Simulation summary

amorphous Ga-Zn mixed oxide with a molar Ga-to-Zn ratio of 2:1, O atom (bonded to 2 Ga and 1 Zn; 2.83 Å from the defect) at interstitial H (charge -1; as H on metal; nearest metals Ga at 1.6 Å, Ga at 2.7 Å, Zn at 3.0 Å, Zn at 3.0 Å and Ga at 3.1 Å)
functional: r²SCAN
remark: such values missed their lab check; a learned potential made the glass; usually not the lowest form at this charge
C_Q(¹⁷O): 5.44 MHz
electric-field-gradient (EFG) asymmetry η: 0.55